Simulation summary

* Cu2SnS3 (Cmc21), (110) surface, 11.4 Å film: PBEsol surface formation energy 0.45 J/m2
* (1 0 0) Pd5Se surface (C2/m, no. 12), 7.7 Å thick layer: HSE06 (remark: doubtful: it includes the strain energy of another functional's geometry) surface formation energy 0.70 J/m2
* Y5RhPd4 (P4/mmm), (101) surface, 13.5 Å film: vdW-DF3-opt2 (remark: doubtful: it includes the strain energy of another functional's geometry) surface formation energy 1.59 J/m2
* (1 0 0) RhScSi3 surface (Cmmm, no. 65), 7.8 Å thick layer: r2SCAN surface formation energy 1.50 J/m2
* (10-11) Ta2W surface (P-3m1, no. 164), 9.2 Å thick layer: PET-OMat-S (machine-learned potential) surface formation energy 3.11 J/m2
* RuCoNi2 (R-3m), (10-10) surface, 6.6 Å film: SevenNet-l3i5 (machine-learned potential) surface formation energy 2.34 J/m2
* (0 0 1) Mn5Nb6Ru surface (Immm, no. 71), 6.5 Å thick layer: HSE06 (remark: doubtful: it includes the strain energy of another functional's geometry) surface formation energy 1.74 J/m2
* (1 0 0) Ni2Pu2Sn surface (P4/mbm, no. 127), 7.0 Å thick layer: HISS (remark: not the ground state; doubtful: it includes the strain energy of another functional's geometry) surface formation energy 1.05 J/m2